Cs2PbGeBr6 (space group Fm-3m, #225), selenium-on-bromine substitution, Se doping level: 16.7% / TASK / calculated largest E_g near the Fermi energy 1.527 eV / calculated gap between the highest occupied and lowest unoccupied levels 0.000 eV
AgBS2 (space group P2_1, #4) / HSE06 / calculated electronic band gap 2.1 eV
RuFeTe4 (space group P2/m, #10), iodine-on-tellurium substitution (3-fold site), 1 in every 16 substituted / MACE-MPA-0 (machine-learned potential) / ΔE_sub 1.1 eV
Cu3Au-type TaIr3 / r2SCAN / Poisson's ratio ν_H in the Hill approximation 0.234 / polycrystalline longitudinal sound velocity 5.570 km/s / v_t (polycrystal) 3.283 km/s / elastic Debye temperature θ_D 440.3 K
CsMgTlTe2 (space group C2/m, #12), (010)-oriented surface, t_film = 7.0 Å / PBEsol / valence band maximum below the vacuum level 4.1 eV
Ti4InSiC2 (space group P-6m2, #187) / vdW-DF2 / density of states within about 0.2 eV of the Fermi energy 0.413 states/eV per atom
zirconium monosulfide (ZrS) (space group I4_1md, #109) / evGW0@r2SCAN (remark: doubtful) / calculated largest E_g near the Fermi energy 0.229 eV / calculated gap between the highest occupied and lowest unoccupied levels 0.229 eV; vs lab value: ZrS (NaCl type, Fm-3m): band gap = 0 eV (a metal, no gap)
dihafnium sulfide (Hf2S) (space group P6_3/mmc, #194) / BEEF-vdW / density of states within about 0.2 eV of the Fermi energy 0.408 states/eV per atom
CaCu2Zn3 (space group P6/mmm), Ta substituting for Ca, 1 in 6 / HSEsol / density of states within about 0.4 eV of the Fermi energy 0.346 states/eV per atom
P4N3Cl11 (space group R3, #146) / HSE03 / calculated largest E_g near the Fermi energy 3.870 eV / calculated gap between the highest occupied and lowest unoccupied levels 3.870 eV
Sr2CaLaIr (space group P4/mmm), Au substituting for Ir, 1 in 6 / PET-OMat-S (machine-learned potential) / ΔE_sub -0.5 eV
Ti3AlN (space group R-3m) / r2SCAN / unit-cell edge length a 5.820 Å / length of lattice vector c 7.134 Å / calculated density 4.393 g cm⁻³ / mean nearest-neighbor separation 2.229 Å / average distance d_avg from N to the 6 nearest atoms 2.058 Å
Sr2Ag6In (space group P-3m1, #164) / OFR2 / density of states within about 0.4 eV of the Fermi energy 0.410 states/eV per atom
BaZnO2 (space group Pna21), (100) surface, 9.5 Å film / HISS (remark: doubtful: it includes the strain energy of another functional's geometry) / E_surf 0.5 J m⁻²
B2 PdCu (space group Pm-3m), Ta substituting for Pd, 1 in 16 / BEEF-vdW (remark: doubtful: the average over energy may be far from the value at the Fermi level itself, and can even change the other way) / density of states within about 0.4 eV of the Fermi energy 0.442 states/eV per atom
ordered Ta0.25Nb0.75W2 (space group Cm, #8) / r2SCAN / incompressibility 270 GPa
CaBi2O4 (space group C2/m, #12) / HSE06 / calculated electronic band gap 3.0 eV
Ge7S3Se4 (space group Cm, #8), neutral sulfur vacancy (site 1 of 3), pure-element reservoirs, 42-atom supercell / HSE06 (remark: doubtful: it includes the strain energy of another functional's geometry) / formation enthalpy 1.9 eV
dimagnesium tricarbide (Mg2C3) (space group Pnnm, #58), rhenium-on-magnesium substitution, 1 in every 16 substituted / AM05 (remark: doubtful: it includes the strain energy of another functional's geometry) / ΔE_sub 4.1 eV
TiPtCoCu (space group P2_1/m, #11) / HSE06 / heat of formation -0.3 eV/atom
CaTi2WO8 (space group C2/m, #12), (100)-oriented surface, t_film = 3.5 Å / optB86b-vdW (remark: doubtful: it includes the strain energy of another functional's geometry) / E_surf 1.7 J m⁻²
chromium diphosphide (CrP2) (space group C2/m, #12), (100)-oriented surface, t_film = 17.6 Å / HSE03 / density of states within about 0.2 eV of the Fermi energy 0.207 states/eV per atom
Mg3Gd (space group Fm-3m, #225), (110)-oriented surface, t_film = 7.7 Å / r2SCAN (remark: not the ground state; doubtful) / density of states within about 0.2 eV of the Fermi energy 0.662 states/eV per atom
BaCuAs (space group P6_3/mmc, #194), neutral antisite arsenic on the copper sublattice, pure-element reservoirs, 24-atom supercell / PBEsol / formation enthalpy -0.1 eV